Simulation summary

NaPd2PtSi2 (Imm2, orthorhombic); r²SCAN; imaginary dielectric function ε2 (interband only) at 0.5 eV 30; imaginary dielectric function ε2 (interband only) at 0.75 eV 21; imaginary dielectric function ε2 (interband only) at 1 eV 27; imaginary dielectric function ε2 (interband only) at 1.25 eV 37; imaginary dielectric function ε2 (interband only) at 1.5 eV 27; imaginary dielectric function ε2 (interband only) at 2 eV 15
Cu2HfSn (P6_3/mmc, hexagonal); r²SCAN; unscreened free-carrier plasma energy ħω_p 2.98 eV; energy of the lowest-lying plasmon 14.01 eV; αs (opaque sample) 48 %; luminous transmittance of a 10 nm thick film 16 %; width of the hyperbolic region 0.00 eV; average interband ε₂ between 800 and 2500 nm 21
SrCu3Se3 (R-3, rhombohedral); r²SCAN; absorption cross section per unit volume of a small sphere in water from 400 to 700 nm 2.9 μm²/μm³; absorption cross section per unit volume of a small sphere in water from 700 to 1350 nm 15 μm²/μm³
RbIn2TiBr6 (P-1, triclinic); HSE06; computed smallest direct band-gap energy Eg,dir 2.45 eV